{"formula": "AlGaHf", "sg": "Pmma, No. 51", "xc": "PET-MAD-S 1.6 (machine-learned potential)", "shear modulus (VRH average) [GPa]": 48.15, "E_Hill [GPa]": 125.8, "VRH Poisson's ratio": 0.306, "isotropic aggregate V_P [km s⁻¹]": 4.412, "transverse wave speed c_T in a polycrystalline solid [km s⁻¹]": 2.330, "Debye temperature from elastic wave velocities [K]": 300.6}
{"formula": "Cd7HgSe8", "sg": "P3m1", "xc": "PET-MAD-S 1.6 (machine-learned potential)", "shear modulus (VRH average) [GPa]": 15.83, "E_Hill [GPa]": 42.79, "elastic stiffness c11 [GPa]": 71.09, "elastic stiffness c12 [GPa]": 38.26, "elastic stiffness c13 [GPa]": 34.49, "elastic stiffness c33 [GPa]": 75.99}
{"formula": "Al5As6Ga", "sg": "C222, No. 21", "xc": "PET-OMAD-S (machine-learned potential)", "shear modulus (VRH average) [GPa]": 36.66, "E_Hill [GPa]": 92.96, "VRH Poisson's ratio": 0.268, "H_V (empirical estimate) [GPa]": 5.536, "isotropic aggregate V_P [km s⁻¹]": 5.406, "transverse wave speed c_T in a polycrystalline solid [km s⁻¹]": 3.044}
{"formula": "Ga5N2P3", "sg": "R3m", "xc": "PET-MAD-S 1.6+D3(BJ) (machine-learned potential)", "shear modulus (VRH average) [GPa]": 64.16, "E_Hill [GPa]": 161.8, "elastic stiffness c11 [GPa]": 199.8, "elastic stiffness c12 [GPa]": 67.03, "elastic stiffness c13 [GPa]": 58.87, "elastic stiffness c33 [GPa]": 248.3}
{"formula": "Pd3Si2Zr", "sg": "P6/mmm, No. 191", "xc": "PET-OMat-S (machine-learned potential)", "shear modulus (VRH average) [GPa]": 35.61, "E_Hill [GPa]": 99.05, "elastic stiffness c11 [GPa]": 173.8, "elastic stiffness c12 [GPa]": 127.7, "elastic stiffness c13 [GPa]": 131.4, "elastic stiffness c33 [GPa]": 254.0}
{"formula": "BiRuTa", "sg": "F-43m, No. 216", "xc": "PET-MAD-S 1.6+D3(BJ) (machine-learned potential)", "shear modulus (VRH average) [GPa]": 56.62, "E_Hill [GPa]": 154.5, "elastic stiffness c11 [GPa]": 299.2, "elastic stiffness c12 [GPa]": 135.4, "elastic stiffness c44 [GPa]": 44.06, "VRH Poisson's ratio": 0.364}
{"formula": "Co2FePb", "sg": "Fm-3m, No. 225", "xc": "PET-OMat-S (machine-learned potential)", "shear modulus (VRH average) [GPa]": 25.94, "E_Hill [GPa]": 73.18, "elastic stiffness c11 [GPa]": 149.9, "elastic stiffness c12 [GPa]": 128.9, "elastic stiffness c44 [GPa]": 46.78, "VRH Poisson's ratio": 0.410}
{"formula": "BaMg2S2Se", "sg": "Immm, No. 71", "xc": "PET-OMat-S+D3(BJ) (machine-learned potential)", "shear modulus (VRH average) [GPa]": 30.74, "E_Hill [GPa]": 77.63, "VRH Poisson's ratio": 0.263, "isotropic aggregate V_P [km s⁻¹]": 4.980, "transverse wave speed c_T in a polycrystalline solid [km s⁻¹]": 2.826, "Debye temperature from elastic wave velocities [K]": 325.9}
{"formula": "VW3", "sg": "P4/mmm, No. 123", "xc": "PET-OMAD-S (machine-learned potential)", "shear modulus (VRH average) [GPa]": 103.4, "E_Hill [GPa]": 274.8, "elastic stiffness c11 [GPa]": 404.0, "elastic stiffness c12 [GPa]": 194.5, "elastic stiffness c13 [GPa]": 198.1, "elastic stiffness c33 [GPa]": 414.2}
{"formula": "AlCoIrTi", "sg": "F-43m, No. 216", "xc": "SevenNet-l3i5 (machine-learned potential)", "shear modulus (VRH average) [GPa]": 23.85, "E_Hill [GPa]": 68.75, "elastic stiffness c11 [GPa]": 197.9, "elastic stiffness c12 [GPa]": 195.0, "elastic stiffness c44 [GPa]": 72.52, "VRH Poisson's ratio": 0.442}
{"formula": "BaRaCaSeO6", "sg": "F-43m", "xc": "PBEsol", "shear modulus (VRH average) [GPa]": 71.01, "E_Hill [GPa]": 178.1, "elastic stiffness c11 [GPa]": 218.8, "elastic stiffness c12 [GPa]": 71.32, "elastic stiffness c44 [GPa]": 69.26}
{"formula": "Cl3FRb2Ta", "sg": "Immm, No. 71", "xc": "MACE-MPA-0 (machine-learned potential)", "remark": "doubtful: it relaxed to a cell whose proportions differ from the given one's by over 8%", "shear modulus (VRH average) [GPa]": 8.51, "E_Hill [GPa]": 22.16, "VRH Poisson's ratio": 0.301, "isotropic aggregate V_P [km s⁻¹]": 2.671, "transverse wave speed c_T in a polycrystalline solid [km s⁻¹]": 1.424, "Debye temperature from elastic wave velocities [K]": 157.9}
{"formula": "Ga5InSb7Tl", "sg": "R3m, No. 160", "xc": "PET-OMat-S+D3(BJ) (machine-learned potential)", "shear modulus (VRH average) [GPa]": 23.43, "E_Hill [GPa]": 60.11, "elastic stiffness c11 [GPa]": 81.08, "elastic stiffness c12 [GPa]": 28.88, "elastic stiffness c13 [GPa]": 26.16, "elastic stiffness c33 [GPa]": 90.23}
{"formula": "Cl2IPZn3", "sg": "Pm, No. 6", "xc": "MACE-MPA-0+D3(BJ) (machine-learned potential)", "shear modulus (VRH average) [GPa]": 14.40, "E_Hill [GPa]": 37.57, "VRH Poisson's ratio": 0.305, "isotropic aggregate V_P [km s⁻¹]": 3.605, "transverse wave speed c_T in a polycrystalline solid [km s⁻¹]": 1.910, "Debye temperature from elastic wave velocities [K]": 215.8}
{"formula": "Br6KNaSr2", "sg": "R3, No. 146", "xc": "MACE-MPA-0+D3(BJ) (machine-learned potential)", "shear modulus (VRH average) [GPa]": 6.68, "E_Hill [GPa]": 17.96, "elastic stiffness c11 [GPa]": 29.08, "elastic stiffness c12 [GPa]": 16.60, "elastic stiffness c13 [GPa]": 14.88, "elastic stiffness c33 [GPa]": 24.17}
{"formula": "CaLuSSe", "sg": "R3m, No. 160", "xc": "PET-MAD-S 1.6 (machine-learned potential)", "shear modulus (VRH average) [GPa]": 43.29, "E_Hill [GPa]": 108.8, "elastic stiffness c11 [GPa]": 124.1, "elastic stiffness c12 [GPa]": 38.20, "elastic stiffness c13 [GPa]": 56.34, "elastic stiffness c33 [GPa]": 122.9}